Computed values

## CuPt$_{2}$O$_{3}$ (copper platinum oxide) (space group Cccm, no. 66), (011)-oriented surface
r²SCAN+rVV10 results
remark: may be polar
surface energy: 1.8 J/m²

## NaCu$_{3}$O$_{4}$ (sodium copper oxide) (space group Pm$\bar{3}$n, no. 223)
r²SCAN results
bulk modulus: 173 GPa